First-principles data

formula, system, theory, remark, reverse activation barrier from the separately adsorbed products [eV]
SiH3CH3* → SiH2CH3* + H* step on a CoSi(100) slab with Co/Si termination and 3.2 Me-amd per nm² already adsorbed, "1.56 nm² cell, Me-amd: N,N'-dimethylacetamidinate", RPBE//rev-vdW-DF2, the layer rearranges into a lower form than its reference; the layer has a lower arrangement that the search missed, 0.86